First-principles data

PtRhO₄ (space group P2/m) | r2SCAN | magnitude of the spin contribution to the rhodium magnetic moment in the presence of SOC 0.37 Bohr magnetons | total spin magnetization with SOC 0.97 μB per formula unit
Rh4Sn3Te (space group Pm) | HSE06 | calculated electronic band gap Eg with SOC included 0.00 eV